With binary-encounter-Bethe (BEB) theory on G0W0 levels//ωB97X-D3(BJ), we obtain for gaseous SeCl(NHMe) (name: chloro(methylamido)selenium) (remark: this method missed its lab check) a peak value of the total electron ionisation cross-section Q_ion of 13.4 Å².
With r2SCAN, we obtain for N on O's site in θ-Al2O3 (space group C2/m) (on the O site with 3 Al neighbours at a mean 1.83 Å, net spin 1 μB at charge +2 and 0 μB at charge +1, in a metastable form at charge +1) (remark: this method missed its lab check) an E(+2/+1) - E_VBM of 0.76 eV and an E_CBM - E(+2/+1) of 4.81 eV.
With LDA, we obtain for perovskite SrZrO3 with 1 Y for Zr and 1 Ta for Zr in 8 formula units (lowest arrangement found, stress-free, space group P-1, pseudocubic axes a ≤ b ≤ c) (remark: the same calculation in r2SCAN+rVV10 missed its lab check) a frequency of the a-polarised soft phonon of 116 cm^-1, a b-axis soft-mode frequency of 95 cm^-1, a soft TO mode frequency for E ∥ c of 154 cm^-1, a soft-mode fraction of the ionic dielectric tensor component ε_ion,aa of 0.17, a fraction of the b-axis ionic permittivity due to the soft mode of 0.11 and a Δε_soft/ε_ion along c of 0.14.
Calculations on the removal of one surface atom as H2O(g) on initially bare bixbyite Y2O3(111), after adsorbing 4.6 HBr per nm² (1.94 nm² cell) with rev-vdW-DF2//r²SCAN+rVV10 (remark: not checked against measurements; a rebuilt layer, which a real surface needn't reach; an upper bound) yield a minimum removal energy over the sites sampled, any ligands coming from the surface of 1.33 eV.
Calculations on an O atom (bonded to 2 In and 1 Ga; 3.13 Å from the defect) at an O vacancy (charge +2; the missing O was bonded to 1 In and 2 Ga; nearest metals Ga at 1.8 Å, In at 2.1 Å, Ga at 2.6 Å, Ga at 3.2 Å and In at 3.3 Å) in a-In-Ga-O (cation ratio In:Ga = 1:2) with r2SCAN (remark: not checked against measurements; a learned potential made the glass; includes a lasting rearrangement of the glass; without the cell's charged background, about 0.2 eV higher per unit of positive charge; with the core hole its sign may differ) yield an initial-state O 1s core-level binding energy shift relative to the O average in the defect-free film of 0.18 eV and an initial-state O 1s core-level shift (CLS) from the same atom's binding energy in the pristine structure of 0.12 eV.
With r2SCAN, we obtain for an ordered alloy with Ag on 1 of 16 Cu sites in Cu (space group Fm-3m) (neutral Cu15Ag cell of symmetry Im-3m, in tension along [110], other stresses relaxed) a dilatation at 8.8% applied strain in tension of 1.5 % and a dilatation at 10% applied strain in tension of 1.4 %.
With RPBE ΔSCF on r²SCAN+rVV10 geometries, we obtain for an N atom (in C10H28N5Ta; bonded to 2 C and Ta; N-C 1.45 to 1.46 Å, N-Ta 2.01 Å; one of 3 alike) of reacted Ta(NMe2)5 (split into C10H28N5Ta (on Ir and O) and 2 × H (on Ir)) on Ir(111) surface with a 1/4 ML (2×2) oxygen overlayer in fcc hollow sites (θ = 0.98 nm⁻²) (remark: not checked against measurements; other products may be lower) a core-level N 1s binding-energy shift (relative to N bonded to 2 C and Ta in gaseous Ta(NMe2)5, a mean over 5 such atoms, after adding the adsorbate-free surface's work function) of 0.46 eV.
Calculations on NbCl5(a) → NbCl4(a) + Cl(a) on Si-terminated NbSi2(10-12) predosed to a coverage of 16.9 Nb atoms/nm² (1.53 nm² surface supercell) with RPBE//rev-vdW-DF2 (remark: the surface itself rearranges; counts from the reactant's rearranged layer; the top may be too high, as its layer is in a higher form than the reactant's; the layer is metastable; only an estimate, as no saddle converged) yield an ETS − E(gas-phase reactant) of -4.58 eV.
Calculations on an O atom (bonded to 2 In and 1 Zn; to 3 In and 1 Zn without the defect; 3.96 Å from the defect) at an O vacancy (charge +2; the missing O was bonded to 2 In and 1 Zn; nearest metals Zn at 2.3 Å, In at 2.5 Å, In at 2.9 Å, Zn at 3.2 Å and In at 3.2 Å) in a-In-Zn-O (cation ratio In:Zn = 5:1) with LAK on r²SCAN geometries (remark: such values missed their lab check; a learned potential made the glass) yield a ¹⁷O QCC (C_Q) of -3.46 MHz.
With harmonic transition-state theory on rev-vdW-DF2, we obtain for the dissociation of adsorbed CH3CH(CH3)OH to adsorbed CH3CH(CH2)OH and H on Mo(110) with 2.3 preadsorbed acetylacetonate ligands per nm² (1.75 nm² cell, acac: acetylacetonate) (remark: this method missed its lab check on clean surfaces' barriers; the layer has a lower arrangement that the search missed; may be too fast, as any rise to the separated fragments isn't counted) a log10(kf/s⁻¹) at 200 °C of 5.3, a log10(kf/s⁻¹) at 300 °C of 6.6 and a log10(kf/s⁻¹) at 400 °C of 7.5.
Calculations on a Ge dangling bond (backed by three Ge) near the interface of GeO2 on Ge(001) (0.9 Å into the Ge from interface 1, total charge 0, reaction: among the atoms of Ge• + NH3, a step that breaks Ge-Ge and N-H and forms Ge-H and Ge-N) with r2SCAN (remark: one path at one site in one model; a more direct path may be much lower; may include a change elsewhere in the stack; more than one step, with one saddle converged; not checked against measurements) yield an energy of the transition state with respect to the neutral dangling bond plus free NH3 of 1.84 eV.
With HSE06, we obtain for a Si dangling bond (backed by three Si, a centre of the Pb family) near the interface of SiO2 on Si0.75Ge0.25(110) strained to Si (0.7 Å into the Si0.75Ge0.25 from interface 2, total charge 0, reaction: Si• + H2O → Si-OH + H) (remark: one path at one site in one model; the bonds that change differ from those named; the released atom ends up bonded, not free; not checked against measurements) an energy of the transition state with respect to the neutral dangling bond plus free H2O of 1.30 eV.
Calculations on an O atom (bonded to 3 In; 3.09 Å from the defect) at an O vacancy holding one H (charge -1; as H on metal; the missing O was bonded to 3 In; nearest metals In at 1.8 Å, In at 2.0 Å, In at 3.0 Å, In at 3.5 Å and Zn at 3.5 Å) in amorphous In-Zn oxide (In:Zn = 2:1) with r2SCAN (remark: such values missed their lab check; a learned potential made the glass; it may ionize in a larger cell; metals trap two of the electrons, and in HSE06 such forms are almost never as stable as charge +1; includes a lasting rearrangement of the glass) yield a ¹⁷O QCC (C_Q) of 5.54 MHz and an EFG tensor asymmetry of 0.17.
Calculations on a complex of an O vacancy and substitutional Hf on the Ge site in alpha-quartz germanium(IV) oxide (charge +2, atom: Hf with 6 O at 1.89 to 2.65 Å, part of the defect) with PBEsol ΔSCF on r²SCAN geometries (remark: such values missed their lab check, which had only other elements; the frozen core may make Hf's shifts 10 to 20% too large) yield a Hf 4f BE shift referenced to the hafnium-on-germanium defect with charge 0 of 1.36 eV.
Calculations on the Ar interstitial in tantalum heminitride (space group P-31m) (most stable position, referenced to gas-phase Ar) with RPBE on rescaled r²SCAN geometries (remark: not checked against measurements; the lowest interstitial has a host atom off its site, which may take a high barrier to reach; in the undisturbed crystal it would dissolve less, bind to vacancies more strongly and perhaps move faster) yield a solution energy E_sol excluding zero-point energy of 12.10 eV and a solution energy including r2SCAN zero-point energy of 12.15 eV.
Calculations on the aqueous oxidation of the Ge-Ge bond of Ge(GeH3)2(OH)-GeH3 (a cluster model of germanium) by H2O2 with NH3 (3 further explicit waters, etchant at 1 mol/L, its parts already together, multistep oxidation) with r²SCAN-D4/SMD//B3LYP-D4 (remark: this method missed its lab check; the change with temperature is unreliable; ωB97M-V's barriers for Ge and SiGe are far above those from measured etch rates) yield a log10 of the Eyring rate constant per bond (s⁻¹) at 80 °C and 1 M preassociated etchant of 1.6.
Calculations on [Pd(C2O4)(OH)(H2O)]⁻ dissolved in water (square planar, singlet, ligand bound by 2 carboxyl O; ligand, in any protonation state: oxalate) with ωB97M-V/SMD//B3LYP-D4 with no outer waters yield a WBI_min(Pd–O_carboxyl) of 0.30, a largest Wiberg index of the Pd–O bonds to carboxyl donor atoms of 0.37, a Pd–OH Wiberg bond index of 0.48 and a palladium–water Wiberg bond order (WBO) of 0.25.
With PBEsol on r²SCAN geometries, we obtain for an extra Mn atom in organosilicate glass (SiCOH) with two methyl groups to three Si (mean over cells' lowest sites) (remark: not checked against measurements; the glass is a bond-switching model; this method may prefer other sites) an E(+2/+1) - E_VBM of 2.66 eV and an E(+1/0) - E_VBM of 2.72 eV.
Calculations on the reaction Sn* + 4 F* + 2 NH3(g) → Sn vacancy + SnF4(NH3)2(g) at a top Sn atom (originally bonded to 5 O and 1 F) on fluorinated rutile SnO2(110), with 9.3 F per nm² (1.29 nm² cell) with rev-vdW-DF2//r²SCAN+rVV10 (remark: not checked against measurements; sensitive to the slab's thickness) yield an overall reaction energy per atom removed of 2.46 eV.
With r²SCAN + T-matrix and Boltzmann transport, we obtain for interstitial O in AlSb (space group F-43m) (neutral, 1e20 defects/cm³, 300 K, relaxation-time approximation) (remark: this method missed its lab check; rough, as an atom is too loosely held to be harmonic) a phonon frequency at 50% cumulative lattice thermal conductivity of 1.5 THz and a phonon MFP at 50% thermal conductivity accumulation of 160 nm.
With HSE06, we obtain for a complex of substitutional W on the Hf site and substitutional Sc on the Hf site in hafnium zirconate (space group Pc) (polar orthorhombic phase, Hf and Zr in alternate (001) planes, charge 0, spin 1/2, about C1 symmetry, nucleus: O with 1 W at 1.94 Å, 1 Hf at 2.23 Å and 1 Zr at 2.23 Å, 1.94 Å from the atom with the most spin) a principal component of A(¹⁷O) with the smallest absolute value of 7.99 MHz, a ¹⁷O A-tensor eigenvalue of intermediate magnitude of 10.3 MHz, a principal component of A(¹⁷O) with the largest absolute value of -18.2 MHz and a core spin-polarisation contribution to A_iso(¹⁷O) of 4.90 MHz.
Calculations on the reaction O-H* + GaMe3 → O-GaMe2* + CH4 (first ligand exchange) on monoclinic HfO2(-111), hydroxylated with 2.3 nm⁻² terminal OH, 2.3 nm⁻² bridging OH and 2.3 nm⁻² H2O (surface cell area 1.31 nm²) with HSE06-D3(BJ)//r²SCAN+rVV10 (remark: r2SCAN+rVV10 missed its lab check on barriers; other bonds change too) yield a surface reaction barrier from the adsorbed reactant, E_act of 0.73 eV and an overall activation energy, largest rise from any state to a later one, with desorption included of 0.73 eV.
Calculations on Co(PF3)4/CoSi2(111) (Si-terminated, Si precoverage 6.1 nm⁻²) (1.49 nm² surface supercell) with rev-vdW-DF2 (remark: the surface itself rearranges) yield a q_ads (Bader) of -0.24 e, a change in surface work function after adsorption of -0.12 eV and a largest harmonic frequency of the adsorbed species of 881 cm^-1.
Calculations on the reaction Hf(MeCp)2(CH3)* → Hf(MeCp)(CH3)* + (MeCp)* on Si-terminated HfSi(210) (axes b < c < a) with harmonic transition-state theory on r²SCAN+rVV10//rev-vdW-DF2 (remark: the same calculation in rev-vdW-DF2 missed its lab check on barriers) yield a log10(kf/s⁻¹) at 200 °C of 9.0, a log10(kf/s⁻¹) at 300 °C of 9.7, a log10(kf/s⁻¹) at 400 °C of 10.2 and a log10 kb (s⁻¹ per site, unit coverages) at 300 °C of 6.0.
Calculations on an Al vacancy near the interface of pseudomorphic Al0.5Ga0.5N on GaN(0001) (1.0 Å into Al0.5Ga0.5N from interface 2, the N-polarity (000-1) surface of GaN adjoining Al0.5Ga0.5N, 4 N first neighbours) with HSE06 (remark: one site in one model; a broken-symmetry spin state; this method missed its lab check) yield an effective correlation energy U (negative for negative-U behavior), charge state 0 of 0.66 eV.
Calculations on an In atom (bonded to 5 O; 3.97 Å from the defect) at an O vacancy with one H 3.0 Å away (charge -1; as H on metal; the missing O was bonded to 1 In and 2 Zn; the metals nearest to the vacant site are In at 1.5 Å, Zn at 1.7 Å, Zn at 2.6 Å, Ga at 3.1 Å and Zn at 3.1 Å) in amorphous In-Ga-Zn oxide (In:Ga:Zn = 1:1:4) with HSE06 on r²SCAN geometries (remark: such values missed their lab check, which had only other elements; a learned potential made the glass; metals trap two of the electrons, and in HSE06 such forms are almost never as stable as charge +1) yield a ¹¹⁵In nuclear quadrupole coupling constant (C_Q) of -260 MHz.
With r²SCAN-D4/SMD//B3LYP-D4, we obtain for the attack of aqueous OH⁻ on the SiGe cluster model SiF3-Si(SiH3)(GeH3)2 with cleavage of the Si–Si bond (extra explicit waters: 3, etchant: 1 M, mechanism: associative) (remark: this method missed its lab check; in ωB97M-V/SMD it lies below a neighboring minimum, so is no barrier from that side) a G_rel of the 3rd TS (H transfer, T = 25 °C, zero at separated reactants) of -45.9 kJ/mol.
With r²SCAN+rVV10, we obtain for the band of the antisymmetric deformation of CH3 bonded to C (12 modes per cell) at the reacting site after the step Si-H* + Mo(NtBu)2(NMe2)2 → Si-Mo(NtBu)2(NMe2)* + HNMe2 on H-terminated Si(100)-(2×1) (one H per dimer atom) (1.2 nm² supercell) (remark: the product may have lower forms) a harmonic wavenumber of the lowest mode in the band of 1450 cm^-1, an ω_harm (highest mode of the band) of 1499 cm^-1, an ω_harm for an E-field along the surface normal of 1483 cm^-1 and a harmonic wavenumber for an electric field parallel to the surface of 1478 cm^-1.
With ωB97M-V/SMD//B3LYP-D4 with 12 explicit outer waters and a learned potential's vibrations, we obtain for the aqueous conversion of [Hf(C3H6NO3)(OH)3(H2O)] (octahedral, singlet, ligand bound by 1 alcohol O and 1 carboxyl O, protonated at amine N) to [Hf(C3H6NO3)(OH)3(H2O)] (octahedral, singlet, ligand bound by 1 amine N and 1 carboxyl O, protonated at alcohol O) (ligand, in any protonation state: L-serinate) (remark: not checked against measurements; unsure by about 10 kJ/mol) a ΔG°(25 °C) of 8.0 kJ/mol.
Calculations on a Zn atom (bonded to 4 O; 3.76 Å from the defect) at an O vacancy with one H 2.3 Å away (charge -1; as H on metal; the missing O was bonded to 1 Ga and 3 Zn; the metals nearest to the vacant site are Zn at 1.3 Å, Ga at 1.5 Å, Zn at 2.0 Å, Zn at 2.4 Å and Zn at 3.5 Å) in a-Ga-Zn-O (cation ratio Ga:Zn = 1:5) with LAK on r²SCAN geometries (remark: such values missed their lab check; a learned potential made the glass; metals trap two of the electrons, and in HSE06 such forms are almost never as stable as charge +1) yield a C_Q(⁶⁷Zn) of 27.4 MHz.
Calculations on the aqueous cleavage of the Ge-Ge bond of GeH(GeH3)(OH)-GeH3 (a cluster model of germanium) by OH⁻ with N(CH3)4⁺ (3 further explicit waters, etchant at 1 mol/L, its parts already together, associative path) with ωB97M-V/C-PCM//B3LYP-D4 (remark: this method missed its lab check) yield a relative Gibbs energy of the pre-reactive complex (25 °C, separated reactants as zero) of 4.5 kJ/mol, a Gibbs free energy difference ΔG at 25 °C of transition state 1 (Ge-O formation accompanied by H transfer) with respect to the sum of the isolated reactants of 30.4 kJ/mol, a G_rel of the 1st intermediate (adduct, T = 25 °C, referenced to separated reactants) of 25.9 kJ/mol, a relative Gibbs energy ΔG of INT2 (bond cleaved, incoming group bound to the central atom, 25 °C, separated reactants as zero) of 28.7 kJ/mol, a G_rel of the 3rd TS (H transfer, T = 25 °C, zero at separated reactants) of 51.1 kJ/mol and a free energy of the product complex with respect to the isolated reactants at 25 °C of 3.1 kJ/mol.
With a mean-field microkinetic model on rev-vdW-DF2 (worse than guessing on published processes), we obtain for thermal ALD of ZrAl3 on Al-terminated D023-ZrAl3(110) from ZrCpCl3, then Al(N(CH3)2)3, then H2 (doses: 10 Pa for 2 s then 100 Pa for 10 s then 100 Pa for 10 s, with 5 s purges) (remark: this model missed its lab check; the model has no sink for the precursor's carbon, so any that stays limits growth; saturation is unsure, as dense layers rebuild the surface; no growth of ZrAl3, with solid AlN favoured; that may be false, as this functional puts deposition too far uphill; not yet steady) a net Al GPC at 300 °C of 0.00 atoms/nm² and a net Zr GPC at 300 °C of 0.00 atoms/nm².